- glassy InGaZnO<sub>4</sub>, 96 O atoms, quenched, defect-free, sample ID 3: r²SCAN with semicore states (remark: such values missed their lab check; a learned potential made the glass) mean absolute ¹⁷O quadrupolar coupling constant C_Q over all sites 3.80 MHz, mean absolute ¹⁷O quadrupolar coupling constant C_Q over the 48 sites coordinated by 3 metal atoms 5.04 MHz, mean absolute ¹⁷O quadrupolar coupling constant C_Q over the 48 sites coordinated by 4 metal atoms 2.56 MHz